Calculated properties

Si(100)-(2×1) slab fully I-capped at the dimers, one I per dimer atom, etch step (*Si)2(*SiI)SiI + I2(g) → (*Si)2SiI2 + *SiI2 (I2 breaking the Si-Si dimer bond), 1.18 nm² surface cell | transition-state theory on r2SCAN+rVV10 (remark: this method missed its lab check on barriers; a lower path may exist; includes the strain of a crowded layer) | log10 of the reaction rate per free site (s⁻¹) from the gas at 1 Torr and 25 °C: -46.8 | log10 of the reaction rate per free site (s⁻¹) from the gas at 1 Torr and 250 °C: -25.9 | log10 of the reaction rate per free site (s⁻¹) from the gas at 1 Torr and 600 °C: -14.6 | log10(k/s⁻¹) from the adsorbed state at 25 °C: -41.6 | log10(k/s⁻¹) from the adsorbed state at 250 °C: -18.3 | log10(k/s⁻¹) from the adsorbed state at 600 °C: -5.9
amorphous SiO2 with 4.1 Si-CH3 per nm², etch step (*O)2Si(CH3)2 + H2O(g) → (*O)Si(CH3)2(OH) + *OH (H2O breaking the Si-O back bond), at the Si that starts bonded to O at 1.64, O at 1.65, C at 1.84 and C at 1.85 Å, whose 1.64 Å bond breaks, 1.45 nm² cell | transition-state theory on RPBE//r2SCAN+rVV10 (remark: r2SCAN+rVV10 missed its lab check on barriers; a higher saddle may lie on the way; may include the release of crowding strain; one patch of a glass that a learned potential made; one site of one small amorphous model) | log10 of the reaction rate per free site in s⁻¹ from the gas phase at 1 Torr and 25 °C: -22.5 | log10 of the reaction rate per free site in s⁻¹ from the gas phase at 1 Torr and 250 °C: -11.9 | log10 of the reaction rate per free site in s⁻¹ from the gas phase at 1 Torr and 600 °C: -6.1